- •As≡Ga3 dangling bond with an added H, near the interface of HfO2 on GaAs(110), GaAs side of interface 2, the lower (110) face of GaAs against HfO2, 1.1 Å in: HISS (remark: one site in one model; shallow levels aren't counted; a lower structure may be missing) stable charge from the valence band maximum to the conduction band minimum of GaAs 0.00 e